DFT results

According to PBE, Mg3Tm (P63/mmc) has a bulk elastic modulus of 41 GPa.